Calculated properties

1. am-InGaZnO4, O atom (bonded to 2 In and 2 Zn; 3.17 Å from the defect) at an O vacancy holding two H (charge 0; as two H on metals; the missing O was bonded to 3 In and 1 Zn; nearest metals Zn at 1.9 Å, In at 2.2 Å, In at 2.2 Å, In at 2.3 Å and Zn at 3.0 Å): HSE06 on r²SCAN geometries (remark: such values missed their lab check; a learned potential made the glass) NQCC C_Q for ¹⁷O -2.94 MHz